{"compound": "GaAcCaO4", "space_group": "I4mm, no. 107", "method": "r²SCAN+D3(BJ)", "remark": "without LO-TO splitting", "highest phonon wavenumber at q = 0 (without LO–TO splitting) [cm^-1]": 682}
{"compound": "ZnPtIrMg", "space_group": "F-43m, no. 216", "method": "DFT (PBEsol)", "remark": "without LO-TO splitting", "highest phonon wavenumber at q = 0 (without LO–TO splitting) [cm^-1]": 332}